Calculated properties

Crystal  Symmetry  Method  Theoretical band gap [eV]  measured
rhombohedral MnAs2Se4  R-3m  HSE  1.03  -
hexagonal V3TaTe8  P-6m2  r2SCAN+rVV10  0.00  -
tetragonal La5Si3  I4/mcm  r²SCAN  0.00  band gap = 0 eV (a metal, no gap)
trigonal Ge3N4  P31c  r²SCAN  2.77  -
cubic Ca26BaO27  Fm-3m  r2SCAN0  6.25  -
cubic NbTiCaSrO6  F-43m  r2SCAN+rVV10  0.00  -
orthorhombic In3AsS2  Immm  r2SCANh  0.00  -
orthorhombic CuLuSrS3  Cmcm  HSE  2.24  -